a-Fe68Cr10P22; r2SCAN (remark: a learned potential made the glass); density 6.891 g/cm³; mean coordination 12.1; mean bond length 2.569 Å; formation energy -0.0966 eV/atom
non-crystalline 62.5SiO2·15Al2O3·10Y2O3·12.5CaO; r2SCAN (remark: a learned potential made the glass); static dielectric constant 7.70
amorphous Zr50W29Hf12Te9 oxide; r²SCAN with HSE06's shift (remark: a learned potential made the glass); calculated Tauc gap 4.33 eV; refractive index at 633 nm 2.010
non-crystalline 85.7HfO2·11.4Ta2O5·2.9La2O3; r²SCAN with HSE06's shift (remark: a learned potential made the glass); calculated Tauc gap 5.05 eV; refractive index at 633 nm 2.093
amorphous Si83Y17 oxynitride with 63% N; r²SCAN with HSE06's shift (remark: a learned potential made the glass); calculated Tauc gap 4.55 eV; refractive index at 633 nm 1.920
non-crystalline 87.6SiO2·9Al2O3·3.4B2O3; r²SCAN with HSE06's shift (remark: a learned potential made the glass); calculated Tauc gap 7.25 eV; refractive index at 633 nm 1.480
non-crystalline 49.5ZnO·26.8GeO2·20.6WO3·3.1In2O3; r2SCAN (remark: a learned potential made the glass); static dielectric constant 10.5
a-Co52Fe20Si5B23; r2SCAN (remark: a learned potential made the glass); density 7.756 g/cm³; mean coordination 12.1; mean bond length 2.405 Å; formation energy -0.0417 eV/atom
amorphous C49Si35N16 at 2.372 g/cm³; r²SCAN with HSE06's shift (remark: a learned potential made the glass; this method failed a lab check: refractive index); refractive index at 633 nm 2.568
non-crystalline Ge21.5As14S64.5; r²SCAN+D3 (remark: a learned potential made the glass); formation energy -0.206 eV/atom
non-crystalline 50La2O3·50Ta2O5; r2SCAN (remark: a learned potential made the glass); static dielectric constant 20.7
non-crystalline 22In2O3·43.9ZnO·34.1GeO2; r²SCAN+rVV10 (remark: a learned potential made the glass); density 5.785 g/cm³; Young's modulus 91.8 GPa; mean coordination of the cations 4.82; mean bond length 2.009 Å; formation energy -1.72 eV/atom